Calculated properties

Na2AuCoO4 in Cm by r²SCAN+rVV10 → E_form -1.17 eV atom⁻¹
SnCuIrHf in I-4m2 by PET-OMAD-S (machine-learned potential) → E_form -0.46 eV atom⁻¹
GaKSe3 in Cmc21 by DFT (PBEsol) → E_form -0.57 eV atom⁻¹
Nb3CON in Imm2 by DFT-LDA (remark: doubtful: it includes the strain energy of another functional's geometry) → E_form -1.42 eV atom⁻¹
CdCaNaSb in F-43m by hybrid DFT (HSE06) → E_form -0.53 eV atom⁻¹
B6C in R-3m by rSCAN (remark: doubtful: it includes the strain energy of another functional's geometry) → E_form -0.06 eV atom⁻¹
Y3Ca in P4/mmm by DFT (r2SCAN) → E_form 0.09 eV atom⁻¹
CdCsSb in P63/mmc by rSCAN → E_form -0.49 eV atom⁻¹
Pb2AgLiBr6 in R3 by MACE-MPA-0 (machine-learned potential) → E_form -1.07 eV atom⁻¹
AlZnAgSe3 in Cm by DFT-LDA → E_form -0.60 eV atom⁻¹
V2TiN in P4/nmm by SCAN → E_form -1.02 eV atom⁻¹
WZnSrBaO6 in F-43m by RPA@r²SCAN → E_form -2.69 eV atom⁻¹
Hf4SiC2P in P-6m2 by DFT (PBEsol) → E_form -1.02 eV atom⁻¹
Ir3Ru3MoTi in P4mm by DFT (r2SCAN) → E_form -0.35 eV atom⁻¹
Cu3RbSSe in P3m1 by DFT (r2SCAN) → E_form -0.56 eV atom⁻¹
BiAlTe3 in P21/m by PET-OMAD-S+D3(BJ) (machine-learned potential) → E_form -0.13 eV atom⁻¹